Computed values

At the DFT-LDA level, cubic BiILi2O6 (space group Fm-3m) (remark: without LO-TO splitting) shows an ω_max(Γ) of 669 cm^-1.